Calculated properties

bare tetragonal SrTiO3(001), SrO-ended, ordered monolayer of the sulfonic acid C18H38O3S (R-SO3H → RSO3* + H*, R = octadecyl, H* on a surface anion), 4.95 molecules per nm², 3 per cell
functional: optB88-vdW on rev-vdW-DF2 geometries
remark: this kind of calculation missed its lab check; such changes were mostly too negative
vacuum level shift ΔE_vac on coating, excluding band bending: 1.98 eV